Computed values

DFT (LDA) run on magnesium platinum silicide Mg4PtSi2 (space group R-3m) finished: average DOS within approximately ±0.4 eV of the Fermi level = 0.349 states/eV per atom
vdW-DF-cx run on CsCuAs (space group C2/m), (010) surface, 6.2 Å film finished: VBM depth below vacuum = 3.1 eV
r2SCAN+SOC run on Ti-In compound TiIn2 (space group Cmmm), (100) slab, film thickness 8.5 Å finished: E_surf = 1.0 J/m^2
DFT (r2SCAN) run on tantalum niobium carbide Ta3Nb2C5 (space group Immm), (010) slab, film thickness 8.9 Å finished: E_vac − EF = 3.4 eV
DFT-PBEsol run on Nowotny–Juza LiZnAs, (110) slab, film thickness 16.6 Å finished: conduction band minimum below the vacuum level = 3.2 eV
HISS run on Mo3Ge4Si2 (space group C2/m), neutral Mo-site vacancy (next to 5 Ge and 5 Si), 27-atom simulation cell finished: average DOS within approximately ±0.4 eV of the Fermi level = 0.091 states/eV per atom
DFT-PBEsol run on InBiTe2 (space group R3m) finished: B0 = 31 GPa
r2SCAN+rVV10 run on Ni5GeS2 (space group I4/mmm), neutral Ge-on-S antisite, 32-atom cell finished: average outward displacement of the defect's nearest neighbors = 0.010 Å, max. displacement of host atoms = 0.027 Å
DFT (r2SCAN) run on LiNbOsSn (space group F-43m) finished: formation energy per atom = -0.4 eV atom⁻¹
r2SCAN+SOC run on platinum silver telluride Pt3Ag3Te8 (space group R-3m) finished: average DOS within approximately ±0.4 eV of the Fermi level = 0.515 states/eV per atom
r2SCANh run on MgZn5S5Se (space group R3m), neutral interstitial Zn, 36-atom simulation cell finished: calculated largest gap near EF = 1.852 eV, calculated gap between the highest occupied and lowest unoccupied levels = 1.852 eV
DFT (r2SCAN) run on Ni-Au-Sn-Pb compound Ni6Au2SnPb11 (space group Pm) finished: formation energy per atom = 0.0 eV atom⁻¹